DFT-r2SCAN gives Al3Nb (space group I4/mmm) (D022 structure, in tension along [110], other stresses relaxed) an E_strain at tensile strain ε = 1% of 1.6 meV/atom, an E_strain at tensile strain ε = 2.5% of 9.2 meV/atom, an E_strain at tensile strain ε = 5% of 34.2 meV/atom, an E_strain at tensile strain ε = 7.5% of 71.5 meV/atom, an E_strain at tensile strain ε = 10% of 118.2 meV/atom and an E_strain at tensile strain ε = 12.5% of 171.9 meV/atom.

r2SCAN-D4//PBE0-D3(BJ) gives the gas-phase reaction ZrCp2(OiPr)2 → ZrCp2H(OiPr) + Me2CO (remark: not checked against measurements) a reaction enthalpy at 298 K of 179.4 kJ/mol.

HSE06 on r2SCAN geometries predicts that an O atom (bonded to 1 In and 2 Ga; 3.60 Å from the defect) at interstitial H (charge -1; as H on metal; nearest metals Zn at 1.6 Å, Zn at 2.0 Å, Ga at 2.5 Å, In at 3.2 Å and In at 3.2 Å) in amorphous phase of In-Ga-Zn-O with 4:2:3 cation stoichiometry (remark: such values missed their lab check; a learned potential made the glass; usually not the lowest form at this charge) has a ¹⁷O NMR quadrupolar coupling parameter C_Q of -5.03 MHz.

r2SCAN+rVV10 gives bis(ethylcyclopentadienyl)ruthenium adsorbed on clean (110) surface of tungsten (1.13 nm² cell) (remark: crowded by its periodic images; the adsorbed molecule has a nearly broken bond) an energy change on adsorption of the intact molecule (negative if bound) of -4.36 eV.

r2SCAN-D4//ωB97X-D3(BJ) predicts that gas-phase formation of the bare Si⁺ ion via e⁻ + Si(NH3) → Si⁺ + NH3 + 2e⁻ (remark: not checked against measurements) has a 0 K thermochemical threshold energy of 9.39 eV.

DFT-HSE06 predicts that interstitial O near the interface of SiO2 on Si3N4 (2.4 Å into the amorphous Si3N4 from interface 1, bonded to 2 Si at charge 0, bonded to 2 Si at charge -2) (remark: one site in one model) has a total spin magnetization in charge state -1 of 1 μ_B, a shortest interatomic distance from the O atom to a bonded neighbour, Si, charge state -1 of 1.609 Å, an IAO partial charge on O (charge state -1) of -0.92 e and a peak single-atom spin from Hirshfeld population analysis, on N, in the -1 charge state of 0.66 μ_B.

scalar-relativistic r2SCAN gives a free pair of neutral neon and technetium atoms (lowest electronic state found, positive if the Tc end is positive) an electric dipole moment μ(r = 1.1 Å) of -2.90 D, an electric dipole moment μ(r = 1.2 Å) of -2.66 D, an electric dipole moment μ(r = 1.3 Å) of -2.18 D, an electric dipole moment μ(r = 1.4 Å) of -1.74 D, an electric dipole moment μ(r = 1.5 Å) of -1.37 D and an electric dipole moment μ(r = 1.6 Å) of -1.07 D.

transition-state theory with Eckart tunneling on PW6B95-D3(BJ)//ωB97X-D3(BJ) gives the gas-phase addition OsO4 + CH4 → OsO2(CH3O)(OH) (remark: not checked against measurements; may be far slower at low pressure) a base-10 logarithm of the limiting high-pressure rate constant k∞ in cm³ molecule⁻¹ s⁻¹ at 100 °C of -36.5, a base-10 logarithm of the limiting high-pressure rate constant k∞ in cm³ molecule⁻¹ s⁻¹ at 200 °C of -31.4, a base-10 logarithm of the limiting high-pressure rate constant k∞ in cm³ molecule⁻¹ s⁻¹ at 300 °C of -28.0 and a base-10 logarithm of the limiting high-pressure rate constant k∞ in cm³ molecule⁻¹ s⁻¹ at 400 °C of -25.6.

r2SCAN-D4//ωB97X-D3(BJ) predicts that the gas-phase dissociative ionization e⁻ + CH2(SiMe3)2 → (CH3)3SiCH2Si(CH2)(CH3)2 + H⁺ + 2 e⁻ (parent molecule: bis(trimethylsilyl)methane) (remark: not checked against measurements) has a 0 K thermochemical threshold energy of 17.70 eV.

TASK on r2SCAN geometries predicts that Sc-doped ZnO (P63mc, 2.78% of Zn sites substituted, 1.2×10²¹ cm⁻³) (periodic array of neutral dopants, at the undoped r2SCAN lattice, no spin-orbit coupling) (remark: not checked against measurements) has an EF relative to the CB edge (undoped host, equal number of excess electrons, jellium countercharge) of 1.150 eV.

CCSD(T)//PBE0-D3(BJ) predicts that the gas-phase reaction Al(CH3)2I → Al(CH3)2 + I (remark: not checked against measurements) has a reaction enthalpy at 298 K of 363.9 kJ/mol.

DFT-HSE06 gives an Y dopant on a Si site in alpha-quartz SiO2 (charge +1, spin 1, about C1 symmetry, nucleus: O with 2 Si at 1.61 Å, 5.17 Å from the atom with the most spin) (remark: a lower, rearranged state exists) a smallest-magnitude principal value of the ¹⁷O hyperfine tensor of 6.40 MHz, a principal component of A(¹⁷O) with the second-largest magnitude of 6.46 MHz, a ¹⁷O HFC principal value Aii (greatest in magnitude) of -18.6 MHz and an A_iso^core(¹⁷O) of 6.88 MHz.

PBE0-D3(BJ)//ωB97X-D3(BJ) gives the gas-phase dissociative ionization e⁻ + (SiMe2OMe)2O → CH3OSi(CH3)OSi(CH3)2OCH3 + CH3⁺ + 2 e⁻ (parent molecule: 1,3-dimethoxytetramethyldisiloxane) (remark: not checked against measurements) a 0 K thermochemical threshold energy of 13.90 eV.

DFT-r2SCAN predicts that an O atom (neighbours Ga at 1.86 Å (which has 4 O), Zn at 1.99 Å (4 O), Zn at 1.99 Å (4 O), In at 2.24 Å (6 O)) in amorphous phase of In-Ga-Zn-O with 5:1:6 cation stoichiometry (defect-free, quenched sample 3) (remark: not checked against measurements; a learned potential made the glass) has an O 1s BE shift (initial state only) vs. mean O BE of the defect-free film of 0.14 eV.

HSE06 ΔSCF on r2SCAN geometries gives the O atom (of those within 4 Å) whose 1s level changes most at an O vacancy (charge 0) in amorphous In-Ga oxide (In:Ga = 3:1) (remark: not checked against measurements; a learned potential made the glass; some sites may ionize in a larger cell; some sites aren't minima in HSE06; some sites include a lasting rearrangement of the glass) an average O 1s binding energy shift of 14 sites with respect to the O average in the defect-free film of -0.24 eV, a minimum ΔEB(O 1s) over 14 sites, referenced to the mean for O in the defect-free film of -1.61 eV, an O 1s chemical shift with respect to the average O 1s binding energy in the defect-free film, highest of 14 sites of 0.22 eV, an O 1s binding energy shift scatter (1σ, 14 sites) of 0.46 eV, a relative O 1s binding energy (O mean in the defect-free film set to zero), mean across the 5 sites with 2 In + 1 Ga coordination of -0.22 eV and an average O 1s chemical shift for oxygen bonded to 3 In (4 sites, relative to the mean oxygen binding energy in the defect-free film) of -0.58 eV.

DD-PBE0 on HSE06 geometries predicts that an Os dopant on a Ga site in ZnGaInO4 (space group P2/m) (Ga and Zn ordered in rows, charge +2, spin 1/2, about Cs symmetry, nucleus: In with 6 O at 2.13 to 2.26 Å, 3.68 Å from the atom with the most spin, mean of 2 alike) (remark: the sign means little, as η is near 1) has a NQCC of ¹¹⁵In of 157 MHz.